[r²SCAN+rVV10] tetragonal P42/nmc ZrO2 co-doped with Ga on 6.25% of cation sites and F on 3.12% of anion sites, fully relaxed Zr30Ga2O62F2 supercell, one special quasi-random structure: effective coordination number of F = 3.1, average bond distance of F to its bonded neighbors = 2.232 angstrom
[r²SCAN+rVV10] tetragonal P42/nmc HfO2 co-doped with La on 6.25% of cation sites and F on 3.12% of anion sites, fully relaxed Hf30La2O62F2 supercell, one special quasi-random structure: effective coordination number of F = 2.7, average bond distance of F to its bonded neighbors = 2.197 angstrom
[r²SCAN+rVV10] polar orthorhombic (Pca21) HfO2 with La on 12.5% of the cation sites and F on 6.25% of the anion sites, stress-free, one quasi-random Hf28La4O60F4 cell: effective coordination number of F = 2.6, average bond distance of F to its bonded neighbors = 2.205 angstrom